DFT results

PBEsol on rescaled r²SCAN geometries run on TaAs in I4_1md, freestanding (112) thin film (t = 1.12 nm), thickness: 10 atomic layers, surfaces: nonequivalent, top termination: Ta, temperature: 300 K, current direction: [1-10] (remark: not checked against measurements; functionals differ widely on its moments) finished: ballistic electrical conductance per unit transverse length = 3.48 G₀/nm, ballistic conductance per unit area = 0.241 ×10¹⁵ S/m², per-area ballistic conductance ratio (G/A)/(G/A)_bulk = 5.50, (σ/τ)/(σ/τ)_bulk at equal constant τ = 1.81
r2SCAN run on Ru in P6_3/mmc, freestanding (0001) thin film (t = 0.21 nm), 1 ML, T = 300 K, I ∥ [1-100] (remark: not checked against measurements; magnetic here, unlike the bulk, perhaps spuriously) finished: ballistic electrical conductance per unit transverse length = 8.05 G₀/nm, ballistic conductance per unit area = 2.93 ×10¹⁵ S/m², per-area ballistic conductance ratio (G/A)/(G/A)_bulk = 2.08, (σ/τ)/(σ/τ)_bulk at equal constant τ = 2.66, percentage of ballistic conductance carried by majority-spin electrons = 36 %
PBEsol + non-self-consistent spin-orbit coupling on rescaled r²SCAN geometries run on Ir in Fm-3m, free-standing 1.09 nm thick (110) film, 8 atomic layers, with 9.5 Cl atoms/nm² adsorbed in an ordered layer on the top face, 300 K, current along [1-10] (remark: not checked against measurements; functionals differ widely on its moments; the adsorbed atoms are so close that they probably repel and overlap) finished: ballistic electrical conductance per unit transverse length = 18.9 G₀/nm, ballistic conductance per unit area = 1.35 ×10¹⁵ S/m², per-area ballistic conductance ratio (G/A)/(G/A)_bulk = 0.694, (σ/τ)/(σ/τ)_bulk at equal constant τ = 0.475
PBEsol + non-self-consistent spin-orbit coupling on rescaled r²SCAN geometries run on MoP in P-6m2, freestanding (11-20) thin film (t = 0.49 nm), 3-monolayer film, J ∥ [1-100], 300 K (remark: not checked against measurements) finished: ballistic electrical conductance per unit transverse length = 2.30 G₀/nm, ballistic conductance per unit area = 0.369 ×10¹⁵ S/m², per-area ballistic conductance ratio (G/A)/(G/A)_bulk = 0.596, (σ/τ)/(σ/τ)_bulk at equal constant τ = 0.346
RPBE on rescaled r²SCAN geometries run on NbAs in I41md, free-standing 1.77 nm thick (001) film, 12 atomic layers, unlike faces with the top one Nb-terminated, with 8.3 N atoms/nm² adsorbed in an ordered layer on the top face, 300 K, current along the more conductive in-plane <100> axis (remark: not checked against measurements) finished: width-normalized ballistic conductance at ΔEF = -0.2 eV = 9.37 G₀/nm, width-normalized ballistic conductance at ΔEF = -0.1 eV = 9.02 G₀/nm, width-normalized ballistic conductance at ΔEF = +0.1 eV = 5.22 G₀/nm, width-normalized ballistic conductance at ΔEF = +0.2 eV = 4.61 G₀/nm
r2SCAN run on NiSi2 in Fm-3m, freestanding (111) thin film (t = 1.24 nm), 12 atomic planes, both sides ending in Si 0.78 Å above the adjacent Ni plane as cut, ordered Cl overlayer adsorbed on the upper side at 8 atoms nm⁻², current in the [1-21] direction at 300 K (remark: not checked against measurements) finished: ballistic electrical conductance per unit transverse length = 7.12 G₀/nm, ballistic conductance per unit area = 0.444 ×10¹⁵ S/m², per-area ballistic conductance ratio (G/A)/(G/A)_bulk = 0.776, (σ/τ)/(σ/τ)_bulk at equal constant τ = 0.768, ballistic conductance ratio G/G_clean (same crystallographic direction) = 0.905
RPBE on rescaled PBEsol geometries run on Pt in Fm-3m, freestanding (110) thin film (t = 0.42 nm), 3-monolayer film, J ∥ [001], 300 K (remark: not checked against measurements) finished: ballistic electrical conductance per unit transverse length = 7.84 G₀/nm, ballistic conductance per unit area = 1.43 ×10¹⁵ S/m², per-area ballistic conductance ratio (G/A)/(G/A)_bulk = 0.697, (σ/τ)/(σ/τ)_bulk at equal constant τ = 0.575, percentage of ballistic conductance carried by majority-spin electrons = 46 %
PBEsol on rescaled r²SCAN geometries run on TiSi2 in Fddd, freestanding (001) thin film (t = 0.43 nm), cell axes a, b, c in order of increasing length, atomic layers: 2, temperature: 300 K, transport direction: [1-10] (remark: not checked against measurements) finished: width-normalized ballistic conductance at ΔEF = -0.2 eV = 3.97 G₀/nm, width-normalized ballistic conductance at ΔEF = -0.1 eV = 4.41 G₀/nm, width-normalized ballistic conductance at ΔEF = +0.1 eV = 4.51 G₀/nm, width-normalized ballistic conductance at ΔEF = +0.2 eV = 4.20 G₀/nm
r2SCAN run on Al in Fm-3m, freestanding (111) thin film (t = 1.15 nm), 5 layers of atoms, upper face decorated with ordered fluorine adatoms (7.3 nm⁻²), J ∥ [1-21], T = 300 K (remark: not checked against measurements) finished: ballistic electrical conductance per unit transverse length = 16.2 G₀/nm, ballistic conductance per unit area = 1.09 ×10¹⁵ S/m², per-area ballistic conductance ratio (G/A)/(G/A)_bulk = 0.767, (σ/τ)/(σ/τ)_bulk at equal constant τ = 0.549, ballistic conductance ratio G/G_clean (same crystallographic direction) = 0.764
r2SCAN run on WC in P-6m2, free-standing 2.41 nm thick (0001) film, 17 atomic layers, both faces W-terminated, 300 K, current along [11-20] (remark: not checked against measurements) finished: width-normalized ballistic conductance at ΔEF = -0.2 eV = 12.5 G₀/nm, width-normalized ballistic conductance at ΔEF = -0.1 eV = 11.0 G₀/nm, width-normalized ballistic conductance at ΔEF = +0.1 eV = 8.48 G₀/nm, width-normalized ballistic conductance at ΔEF = +0.2 eV = 7.66 G₀/nm
RPBE on rescaled r²SCAN geometries run on Rh in Fm-3m, free-standing 1.1 nm thick (111) film, 5 atomic layers, with 8 H atoms/nm² adsorbed in an ordered layer on the top face, 300 K, current along [1-21] (remark: not checked against measurements; functionals differ widely on its moments) finished: width-normalized ballistic conductance at ΔEF = -0.2 eV = 24.4 G₀/nm, width-normalized ballistic conductance at ΔEF = -0.1 eV = 24.3 G₀/nm, width-normalized ballistic conductance at ΔEF = +0.1 eV = 23.1 G₀/nm, width-normalized ballistic conductance at ΔEF = +0.2 eV = 22.6 G₀/nm
RPBE on rescaled r²SCAN geometries run on W in Im-3m, freestanding (110) thin film (t = 0.67 nm), 3 layers of atoms, upper face decorated with ordered chlorine adatoms (7 nm⁻²), J ∥ [001], T = 300 K (remark: not checked against measurements; the adsorbed atoms are so close that they probably repel and overlap) finished: width-normalized ballistic conductance at ΔEF = -0.2 eV = 8.22 G₀/nm, width-normalized ballistic conductance at ΔEF = -0.1 eV = 7.75 G₀/nm, width-normalized ballistic conductance at ΔEF = +0.1 eV = 8.25 G₀/nm, width-normalized ballistic conductance at ΔEF = +0.2 eV = 7.96 G₀/nm
RPBE on rescaled r²SCAN geometries run on Au in Fm-3m, freestanding (111) thin film (t = 0.95 nm), 4-monolayer film, J ∥ [1-21], 300 K (remark: not checked against measurements) finished: ballistic electrical conductance per unit transverse length = 10.6 G₀/nm, ballistic conductance per unit area = 0.850 ×10¹⁵ S/m², per-area ballistic conductance ratio (G/A)/(G/A)_bulk = 1.02, (σ/τ)/(σ/τ)_bulk at equal constant τ = 1.03
PBEsol on rescaled r²SCAN geometries run on WSi2 in I4/mmm, free-standing 1.95 nm thick (001) film, 15 atomic layers, both faces Si-terminated and cut 1.29 Å above the next W layer, 300 K, current along [010] (remark: not checked against measurements) finished: ballistic electrical conductance per unit transverse length = 6.57 G₀/nm, ballistic conductance per unit area = 0.261 ×10¹⁵ S/m², per-area ballistic conductance ratio (G/A)/(G/A)_bulk = 1.92, (σ/τ)/(σ/τ)_bulk at equal constant τ = 1.39
RPBE on rescaled r²SCAN geometries run on MoSi2 in I4/mmm, freestanding (001) thin film (t = 0.78 nm), 6 atomic planes, both sides ending in Si 1.29 Å above the adjacent Mo plane as cut, ordered H overlayer adsorbed on the upper side at 9.7 atoms nm⁻², current in the [010] direction at 300 K (remark: not checked against measurements) finished: width-normalized ballistic conductance at ΔEF = -0.2 eV = 4.77 G₀/nm, width-normalized ballistic conductance at ΔEF = -0.1 eV = 5.33 G₀/nm, width-normalized ballistic conductance at ΔEF = +0.1 eV = 7.18 G₀/nm, width-normalized ballistic conductance at ΔEF = +0.2 eV = 6.03 G₀/nm
PBEsol on rescaled r²SCAN geometries run on RuSi in Pm-3m, freestanding (110) thin film (t = 1.24 nm), 6-monolayer film, J ∥ [1-10], 300 K (remark: not checked against measurements) finished: ballistic electrical conductance per unit transverse length = 7.78 G₀/nm, ballistic conductance per unit area = 0.488 ×10¹⁵ S/m², per-area ballistic conductance ratio (G/A)/(G/A)_bulk = 1.08, (σ/τ)/(σ/τ)_bulk at equal constant τ = 0.823